[DFT-r2SCAN] ordered AuIn0.5Al0.5Te2 (space group I-4), (101) surface: surface energy per unit area = 0.2 J m⁻²
[r2SCAN+rVV10] PbSnGeTe3 (space group P3m1): E_f = -0.2 eV/atom